ωB97M-V//PBE0-D3(BJ) run on the gas-phase reaction Ir(allyl)(chd) + NH3 → Ir(NH2)(chd) + propene, chd: 1,3-cyclohexadiene (remark: not checked against measurements; the barrier from the reactants' complex may be much higher) finished: one-step enthalpic barrier at 298 K, measured from the isolated reactants = 72.3 kJ mol⁻¹, ΔG‡ (298 K, 1 bar), one step, relative to separated reactants = 118 kJ mol⁻¹, ΔG‡ (500 K, 1 bar), one step, relative to separated reactants = 150 kJ mol⁻¹, ΔG‡ (700 K, 1 bar), one step, relative to separated reactants = 181 kJ mol⁻¹
RPBE at r2SCAN's lattice run on carbon (C) (Fd-3m), Be_C-O_C complex, charge -2, Cs symmetry, atom: the defect's Be, with 1 O and 3 C as neighbours finished: largest wavenumber from the one-atom partial Hessian (rest of the lattice frozen) = 999 1/cm
ωB97M-V//ωB97X-D3(BJ) run on gas-phase DEA channel SiCl(NH2) + e⁻ → SiCl + NH2⁻ (remark: not checked against measurements) finished: thermodynamic threshold (T = 0 K) = 3.90 eV
DD-RSH-CAM run on indium gallium zinc oxide (ZnInGaO4) (R3m), Re_Ga (remark: a further charge may be stable) finished: most positive thermodynamically stable charge state = 4 e, minimum stable charge q_min = 0.00 e
PBE0-D3(BJ) on r2SCAN+rVV10 geometries run on amorphous phase of HfSiO4, reaction Si-O + H2O → Si-OH + H-O of one molecule with one Si-O bond, a single 1.68 Å bond, picked for its low product energy, between the attacked Si (bound to 4 O) and the leaving O (bound to 2 Si, bond angle 130°) (remark: not checked against measurements; a learned potential made the glass; other bonds change too; the search is unsure in glasses with a metal) finished: energy of the pre-reaction complex relative to the gas-phase molecule and the bare glass = -1.12 eV
r2SCAN run on cubic yttrium(III) oxide (Ia-3), Cl_O, lowest-energy configuration for each charge state (remark: not checked against measurements) finished: trace of the relaxation volume tensor for q = -1, EF at the VBM = 16.7 Å^3, Ω_rel for q = -1 with EF at the conduction-band minimum = 12.4 Å^3
scalar-relativistic PBE0 run on Na + Nb system (two neutral atoms in free space), lowest-energy electronic solution found, vs. two non-interacting atoms (remark: not checked against measurements) finished: interatomic potential energy U(r) at r = 0.5 Å = 922.9 eV, interatomic potential energy U(r) at r = 0.6 Å = 511.3 eV, interatomic potential energy U(r) at r = 0.7 Å = 296.3 eV, interatomic potential energy U(r) at r = 0.8 Å = 183.7 eV, interatomic potential energy U(r) at r = 0.9 Å = 120.9 eV, interatomic potential energy U(r) at r = 1 Å = 82.57 eV
HSE06 on r2SCAN geometries run on amorphous 2:2:1 indium-gallium-zinc oxide, Zn atom (bonded to 4 O at 1.91 to 2.02 Å), no defects, quench #8 (remark: such values missed their lab check; a learned potential made the glass) finished: ⁶⁷Zn quadrupole coupling constant (C_Q) = 18.2 MHz
DD-r2SCAN run on monoclinic zirconium oxide, Co_Zr, lowest-energy configuration for each charge state (remark: not checked against measurements) finished: V_rel (q = 0) = -1.1 Å^3
r2SCAN run on heavily doped Si (Fd-3m) with Te substituting for 1.85% of the host atoms (9.2×10²⁰ cm⁻³), periodically repeated neutral dopants, lattice constants fixed at the undoped r2SCAN values, no SOC (remark: not checked against measurements) finished: doping-induced shift of the lowest level of the split conduction band edge = -0.162 eV, lowest-sublevel spectral weight of the split conduction band minimum (CBM) = 87 %, energy of the second-lowest split conduction-band-edge level in the doped crystal relative to the undoped edge = 0.171 eV, spectral weight of the second-lowest sublevel of the split CBM = 8 %
LDA run on polar orthorhombic (Pca21) Hf0.5Zr0.5O2 with Gd on 6.25% of the cation sites and compensating vacancies on 1.56% of the O sites, -3% biaxial strain relative to the polar phase's (111) plane, lowest-energy orientation for this phase, one Hf15Zr15Gd2O63 SQS cell (remark: not checked against measurements) finished: shortest cell edge in the pseudocubic setting = 4.980 angstrom, median of the three pseudocubic lattice parameters = 5.013 angstrom, largest of the three pseudocubic cell lengths = 5.139 angstrom
r2SCAN-D4//rev-vdW-DF2 run on solid Cu(C7H11N2)(C5H12Si) (C7H11N2 has SMILES CC([NH-])=CC1=NCCC1, C5H12Si has SMILES C=C[Si](C)(C)C), molecular crystal, sp. gr. P21/c, Z(primitive) = 4 (remark: the same calculation in rev-vdW-DF2 missed its lab check on differences between like compounds; melting and decomposition are ignored; this method overstates metal-organics' vapor pressures, on average over tenfold) finished: common logarithm of the equilibrium vapor pressure in Pa at 25 °C = -0.1, common logarithm of the equilibrium vapor pressure in Pa at 50 °C = 1.2, common logarithm of the equilibrium vapor pressure in Pa at 100 °C = 3.4, common logarithm of the equilibrium vapor pressure in Pa at 150 °C = 5.0, sublimation point at 1 Torr = 342 K